an optimally tuned hybrid (PBE-based) run on BeMoN2 (P63mc) finished: tuned share of exact exchange at short range = 8.1 %, spread of the Wannier function that it's tuned on = 3.19 Å²
r2SCAN+rVV10 run on Ta3W4GeSi13 (C2) finished: bulk modulus = 217 GPa
r²SCAN run on AlBS3 (Cc) finished: reflectance at 58.4 nm by TDDFT = 12.7 %, reflectance at 30.4 nm by TDDFT = 0.27 %, depth of absorption at 58.4 nm by TDDFT = 17.0 nm, depth of absorption at 30.4 nm by TDDFT = 237.8 nm
r²SCAN run on Sc4SiN3 (P63/mmc) finished: net moment = 0.00 μB/atom
r2SCAN+rVV10 run on SnSeS (P-3m1) finished: density = 5.15 g/cm³, energy above competing phases = 11 meV/atom, cohesive energy = 3.55 eV/atom
r²SCAN run on (310)-oriented HfTaNi surface (P4/mbm), spin polarization neglected finished: work function = 3.99 eV
AMSET without the carriers' screening of phonons (r2SCAN's bands fitted to HSE06's, with spin-orbit coupling) run on HgInAlTe4 (I-4), temperature: 600, bands: hse06, carriers: holes, doping: 19 finished: Seebeck coefficient with 10¹⁹ holes per cm³ at 600 K by AMSET = 250 μV/K, peak power factor with holes at 600 K by AMSET = 6.5 μW/(cm K²), peak power factor with holes at 600 K by AMSET along the best axis = 7.7 μW/(cm K²), ratio of the best axis's peak power factor with holes at 600 K by AMSET to the worst axis's at that doping = 1.2, peak figure of merit with holes at 600 K for an assumed lattice = 0.21
r2SCAN+rVV10 run on Ba2MgAsP (Cmc21) finished: energy of formation = -1.24 eV/atom
r²SCAN run on Ac3Os (P6322) finished: logarithmic mean energy of the phonons that couple in r2SCAN = 6.5 meV, London penetration depth without defects in r2SCAN = 98 nm, coherence length without defects in r2SCAN = 883 nm, product of λ and the phonons' mean square energy = 25 meV²
r2SCAN+rVV10 run on BaLaThCu3Bi3Sb (Cc) finished: volume = 25.5 Å³/atom
r2SCAN, from the optical spectrum run on MgSc3Zr2N6 (C2/m) finished: plasma energy of the free electrons = 4.08 eV
r²SCAN run on (110)-oriented cubic YOF surface (F-43m) finished: surface energy = 1.00 J/m2
r2SCAN+rVV10 run on (10-12)-oriented BPH2 surface (P3m1) (remark: may be polar) finished: surface energy = 0.87 J/m2
r2SCAN+rVV10 run on Ba4PdAs2 (I-42d) finished: volume = 34.1 Å³/atom
r2SCAN+rVV10 run on CsGdS2 (P63/mmc) finished: density = 5.03 g/cm³, energy above competing phases = -165 meV/atom, cohesive energy = 4.95 eV/atom
r²SCAN run on (111)-oriented NiRuAl2 surface (Fm-3m), spin polarization neglected finished: work function = 4.71 eV
r²SCAN run on ScGeSbTe4 (Pnma), element: Ge finished: mean screening shift of Ge 3d5/2 = -0.02 eV
r2SCAN+rVV10 run on Os4Te3Se2S3 (R3) finished: volume = 18.2 Å³/atom
HISS run on 4H-GaN finished: computed band gap by HISS = 3.95 eV, computed excess of the least direct gap over the band gap by HISS = 0.00 eV; vs experimental value: GaN (hexagonal, P63mc): band gap = 3.4 eV
r2SCAN+U+rVV10 run on DyCuO3 (Pnma) finished: shear modulus = 88 GPa, Young's modulus = 229 GPa
r²SCAN run on BeZnSi2P4 (I-4) finished: density = 2.97 g/cm³, energy above competing phases = 10 meV/atom, cohesive energy = 3.94 eV/atom
r²SCAN run on Mg6GeAsN2 (Fm-3m) finished: ratio of the second-greatest to the greatest of the three principal plasma energies = 1, share of sunlight that a flat surface absorbs = 68 %, transmittance of daylight through a film 200 nm thick = 12 %, plasmonic quality −ε1/ε2 at 555 nm = 0.00, reflectance at 555 nm = 23 %, contrast of the reflectance between polarisations at 555 nm = 0 points
r2SCANh run on LiTiOF3 (Pc) finished: computed band gap = 4.73 eV
r²SCAN run on Li7NbO6 (R3) finished: net moment = 0.00 μB/atom